formula; space group; case; method; remark; result; experiment
Ba6La2Fe4O15; Cc; -; r²SCAN+U; the magnetic order is undecided; total magnetic moment per atom 0.37 μB per atom; -
LaRhZr(0 0 1) slab; I4/mmm; -; r²SCAN+rVV10; -; work function 2.48 eV; -
TaW; Cmmm; C_{i} center; r²SCAN; -; "C binding energy (one added atom) 0.18 eV; volume occupied by a single inserted C atom 7.9 Å³; Δμ_tot of the cell upon incorporation of a single C atom 0.00 μ_B"; -
CrNbO6Ti(1 0 -1) slab; Pc; -; r²SCAN+U+rVV10; -; surface energy 1.50 J m-2; -
Co16GaRu47; Cm; -; r²SCAN; -; mean atomic volume 12.8 Å^3/atom; -
BeMgP4Sn2(1 0 2) slab; I-4; -; r²SCAN+rVV10; -; surface energy 1.02 J m-2; -
Hf2AlN MAX phase; P63/mmc; (10-11) surface; PBEsol; -; surface energy 2.00 J m-2; -
CsAg3S2; C2/m; -; DD-r²SCANH with spin-orbit coupling; -; calculated energy gap 1.65 eV; -
CdI2-type NiTe2; -; -; rev-vdW-DF2; -; heat of formation -0.24 eV/atom; formation enthalpy -21 kcal/mol (298 K)
CsCl-type TcTi; -; -; r²SCAN; -; heat of formation -0.53 eV/atom; -
Ba24MnMo7O48; P1; -; r²SCAN; -; heat of formation -2.76 eV/atom; -
1T-HfTe2; P-3m1; -; r²SCAN; -; mean atomic volume 32.5 Å^3/atom; -
ZrMo2O8; Pmn21; -; G0W0@r²SCAN; -; calculated smallest vertical QP gap minus fundamental QP gap (G₀W₀ without e–h interaction) 0.14 eV; -
CuPN2; I-42d; -; r²SCAN+rVV10; -; calculated energy gap 2.10 eV; -
Ca3Ga4O9; Cmm2; -; r²SCAN; -; heat of formation -2.57 eV/atom; -
ordered PbZr0.625Ti0.375O3; Pm; Tl_{Pb} center; r²SCAN, against HSE06's band edges; -; "donor ionization energy ΔE_D from the conduction band edge 2.61 eV; depth of the defect's deepest level from the nearer band edge 1.01 eV; acceptor transition level of the dopant relative to the valence-band maximum 1.01 eV"; -